Calculated properties

With r²SCAN, we obtain for GaNi2Pt6 (#12) a Pt–Ga nearest-neighbor distance of 2.55 Å and a Ni–Pt nearest-neighbor distance of 2.63 Å.
With r²SCAN, we obtain for PtRu5V6 (#65) a V–Ru nearest-neighbor distance of 2.57 Å and a V–Pt nearest-neighbor distance of 2.64 Å.
With r²SCAN, we obtain for Ni2Pd5W (#55) a Ni–Pd nearest-neighbor distance of 2.59 Å, a W–Ni nearest-neighbor distance of 2.63 Å and a W–Pd nearest-neighbor distance of 2.64 Å.
With r²SCAN, we obtain for Au3Ba2Ga5 (#72) an Au–Ga nearest-neighbor distance of 2.65 Å, a smallest gallium–gallium separation d_min of 2.65 Å and a Ba–Ga nearest-neighbor distance of 3.47 Å.
Calculations on C14H10ClN3O4 (#2) with r2SCAN+rVV10 yield a H–N nearest-neighbor distance of 1.02 Å, a C–H nearest-neighbor distance of 1.08 Å, a C–O nearest-neighbor distance of 1.23 Å, an O–N nearest-neighbor distance of 1.23 Å, a smallest carbon–carbon separation d_min of 1.38 Å and a C–Cl nearest-neighbor distance of 1.74 Å.
With r²SCAN, we obtain for AgAuNb2Se4 (P-3m1) an Au–Se nearest-neighbor distance of 2.44 Å, an Ag–Se nearest-neighbor distance of 2.51 Å and a Nb–Se nearest-neighbor distance of 2.59 Å.
With r²SCAN, we obtain for CdTeO4 (cadmium tellurate) (#13) a Te–O nearest-neighbor distance of 1.84 Å and a Cd–O nearest-neighbor distance of 2.20 Å.
With r²SCAN, we obtain for Eu3UO7 (P-1) a U–O nearest-neighbor distance of 1.98 Å and a Eu–O nearest-neighbor distance of 2.24 Å.